Computed values

Task: estimate the HSE06 result for SnGe₂O₅ (Pbam).
Answer: calculated E_g 1.5 eV

Q: What does r2SCAN give for Ti5Hg4 (P4/nmm)?
A: The E_f is -0.1 eV atom⁻¹.

Q: What does r2SCAN give for CsFe₆Co₁₄As₆ (P-3m1)?
A: The shear modulus of elasticity is 49 GPa and the elastic modulus is 130 GPa.

Task: estimate the r2SCAN result for a HfOs₂Al₂(001) slab (I4/mmm).
Answer: electron work function 3.2 eV

Q: What does optB86b-vdW give for SnGeSeS (Pmc21)?
A: The cell volume per atom is 24 A^3/atom.

Task: estimate the r2SCAN result for RhMo₂O₆ (P4₂/mnm).
Answer: ρ 6.64 g/cm^3, signed distance to the hull of all other phases (positive above) 72 meV atom⁻¹, cohesive energy 5.52 eV atom⁻¹ and density of states at the Fermi level 0.24 per eV per atom

Task: estimate the G0W0 with spin-orbit coupling result for Zn₂Pd₂W₃MoS₁₆ (Cmm2).
Answer: calculated E_g 2.2 eV

Task: estimate the r2SCAN result for LiTiVO₄ (Imma).
Answer: E_f -2.9 eV atom⁻¹

Task: estimate the r2SCAN result for TiSi₂O₆ (C2).
Answer: ρ 2.59 g/cm^3, signed distance to the hull of all other phases (positive above) 52 meV atom⁻¹ and cohesive energy 6.50 eV atom⁻¹

Q: What does r2SCAN give for RbBa₄CuTa₂Nb₄O₂₀ (Pm)?
A: The E_f is -3.0 eV atom⁻¹.

Task: estimate the r2SCAN result for a TlHfF₇(001) slab (P2₁).
Answer: γ_surf 0.2 J m-2

Q: What does LDA give for Pt₄CuAl (Cm)?
A: The calculated E_g is 0.0 eV.

Q: What does r2SCAN+rVV10 give for ScZrRh2SbTe (P-4m2)?
A: The E_f is -1.2 eV atom⁻¹.

Task: estimate the r2SCAN result for BaSc₄SnSbTe₄ (P2/m).
Answer: E_f -1.3 eV atom⁻¹

Task: estimate the r2SCAN+rVV10 result for As6S5 (P1).
Answer: shear modulus of elasticity 6 GPa and elastic modulus 16 GPa

Task: estimate the DD-r2SCANH with spin-orbit coupling result for W₇S₃₀ (P1).
Answer: calculated E_g 2.5 eV